Computed values

[r²SCAN] rhombohedral InZn2NaS4 (R-3m): mass per unit volume = 4.04 g/cm^3, ΔE vs. competing phases = 28 meV atom⁻¹, E_coh = 3.30 eV atom⁻¹
[r²SCAN] hexagonal VNbSi (P-62m): mass per unit volume = 6.40 g/cm^3, ΔE vs. competing phases = 50 meV atom⁻¹, E_coh = 5.92 eV atom⁻¹, density of states at the Fermi level = 0.24 per eV per atom